Calculated properties

1. zinc-blende SiGe in F-43m, Mg migration by the interstitial mechanism, an ordered alloy, path: the lowest for long-range travel, charge +2: DFT (r2SCAN) (remark: not checked against measurements) lowest eigenvalue of the saddle-point elastic dipole tensor relative to the orientation-averaged ground state (positive for lattice expansion) -1.3 eV, ΔP_2 (ΔP_1 ≤ ΔP_2 ≤ ΔP_3), principal values of the saddle-point elastic dipole minus the orientation-averaged ground-state dipole, positive = expansive 4.7 eV, maximum eigenvalue of the elastic dipole difference P_saddle − ⟨P_gs⟩, with ⟨ ⟩ the average over orientations (positive = expansive) 4.7 eV
2. gas-phase electron-impact dissociative ionization e + HfF2(NH2) → HfF(NH2)⁺ + F + 2e: B2GP-PLYP-D3(BJ)//ωB97X-D3(BJ) (remark: not checked against measurements) minimum energy thermochemically required for the reaction at 0 K 13.63 eV
3. bare α-Al2O3(0001), Cl atom (bonded to Hf, and to Al of the surface; Cl-Hf 2.59 Å, Cl-surface Al 2.27 Å; one of 2 alike) of intact adsorbed HfCl4, coverage 0.73 per nm²: r2SCAN ΔSCF on r2SCAN+rVV10 geometries (remark: its lab check passed, but had no case like this; at best metastable, as a reacted form is lower) Cl 2p3/2 XPS peak position on a binding-energy scale zeroed at the adsorbate-free surface's vacuum level and calibrated with one measured line 204.63 eV
4. In-Ga-Zn oxide (amorphous, 1:3:2 metal atomic ratio), O atom (bonded to 1 In and 3 Ga; to 3 Ga without the defect; 2.45 Å from the defect) at an O vacancy holding one H (charge -1; as H on metal; the missing O was bonded to 2 In and 1 Ga; nearest metals Ga at 1.8 Å, In at 1.8 Å, In at 2.0 Å, Ga at 3.2 Å and Ga at 3.2 Å): DFT (r2SCAN) (remark: not checked against measurements; a learned potential made the glass; it may ionize in a larger cell; metals trap two of the electrons, and in HSE06 such forms are almost never as stable as charge +1; without the cell's charged background, about 0.2 eV higher per unit of positive charge; with the core hole its sign may differ) initial-state O 1s core-level binding energy shift relative to the O average in the defect-free film 0.58 eV, ΔE_B(O 1s, initial state) with respect to the same site in the defect-free cell 0.48 eV
5. the reaction CCHCH(O)CHC* → CCHCHO* + CHC* on Ir(111): optB88-vdW//rev-vdW-DF2 (remark: not checked against measurements) reaction energy at infinite separation of the adsorbed species 0.09 eV
6. amorphous In-Ga-Zn oxide (In:Ga:Zn = 1:1:2), Ga atom (bonded to 4 O at 1.83 to 1.89 Å) (the lower in coupling of 2 such), defect-free, quenched sample 4: LAK on r2SCAN geometries (remark: such values missed their lab check; a learned potential made the glass) ⁷¹Ga C_Q -13.3 MHz
7. gaseous Ti(CH2SiMe3)Cl3, name: trichloro(trimethylsilylmethyl)titanium: ωB97M-V//ωB97X-D3(BJ) E(anion, optimized) − E(anion, neutral geometry) -0.58 eV
8. O vacancy with added NH near the a-HfO2/a-In2O3 interface, a-HfO2 side of interface 1, d = 0.0 Å: hybrid DFT (HSE06) (remark: one site in one model; the passivant doesn't stay bonded at the defect; its depth differs with its charge) M_tot (spin) for charge state +3 1 μ_B, Hirshfeld spin on the main spin-bearing atom, N, q = +3 0.55 μ_B
9. amorphous In-Ga-Zn oxide (In:Ga:Zn = 3:1:2), O atom (neighbours Ga at 1.81 Å (which has 4 O), Zn at 1.87 Å (4 O), In at 2.27 Å (6 O)), defect-free, quenched sample 3, rearranged to a lower form, 1 eV broadening, energy scale calibrated to ZnO's measured peak: r2SCAN with a full core hole (remark: such values missed their lab check; a learned potential made the glass) O K-edge absorption threshold (taken at a cross-section of 0.25 Mb) 531.85 eV, centroid energy of the O K-edge absorption spectrum between 528 and 548 eV 538.87 eV, 1st peak energy in O K-XANES (of 2 peaks) 533.6 eV, O K-edge NEXAFS peak energy (2nd peak out of 2) 544.1 eV
10. gas-phase dissociative ionization e⁻ + HfCl2(OMe) → HfCl2 + OCH3⁺ (rearranged) + 2 e⁻: ωB97M-V//ωB97X-D3(BJ) (remark: not checked against measurements) minimum energy thermochemically required for the reaction at 0 K 12.25 eV
11. Mo atom dissolved interstitially in amorphous Zn2SiO4, charge state 0, averaged over the lowest-energy site in each cell: DFT (r2SCAN) (remark: not checked against measurements; a learned potential made the glass; charge or spin leaves the guest in some cells; an electronic state is unsure) incorporation energy with respect to bulk Mo 2.13 eV, E_sol vs. isolated Mo atom -3.48 eV
12. amorphous silicon oxycarbide with 9% C and no H (modelled as Si42C10O64), one HCl molecule, at one cell's bottleneck, in a ring of 12 Si, 1 C and 11 O atoms, centred 2.72 Å from the nearest atom of the undisturbed glass, closest contact H to O 1.94 Å: PBE0-D3(BJ) on r2SCAN+rVV10 geometries (remark: not checked against measurements; the glass is a bond-switching model; for the intact gas, which may also react with the glass; the top is approximate, as no saddle converged) permeation activation energy E_P (maximum along the most favorable pathway through the glass, measured from the free gas) -0.18 eV, diffusion barrier (highest point on the lowest-barrier path through the glass, relative to the lowest-energy site) 0.25 eV